## α-cristobalite SiO2(101) slab bearing 4.9 NH2 per square nanometer of surface, band of the N-H stretch of NH bonded to Hf and Si (one mode per cell) at the reacting site after the step N-H* + Hf(NEtMe)4 → N-Hf(NEtMe)3* + HNEtMe, computational cell 1.6 nm² in area
DFT-PBEsol results
remark: not checked against measurements; one of several forms of this termination; the product may have lower forms; rough, from few k-points
infrared band strength per cell, summed over the two in-plane axes: 11 km/mol

## otherwise adsorbate-free Si(001)(2×1), band of the Si-Si stretch of SiH2 bonded to two Si (mixed with the motion of the slab's own bonds; the lower in wavenumber of 2 such; one mode per cell) at the reacting site before the step SiH2* → Si* + H2(g) (bridging the two atoms of one dimer (Si and Si)), computational cell 2.4 nm² in area
rev-vdW-DF2 results
remark: not checked against measurements; less sure, as it couples to atoms that were held
I_IR per cell (E ⊥ surface): 0.0 km/mol

## β-Si3N4(0001) with surface densities of 6.0 nm⁻² for NH2 and 6.0 nm⁻² for NH, band of the antisymmetric N-H stretch of weakly hydrogen-bonded NH2 bonded to Si (3 modes per cell) at the reacting site before the step N-H* + HfCp(NMe2)3 → N-Hf(C5H5)(NMe2)2* + HNMe2, computational cell 1.5 nm² in area
rev-vdW-DF2 results
remark: not checked against measurements
I_IR per cell (E ⊥ surface): 11 km/mol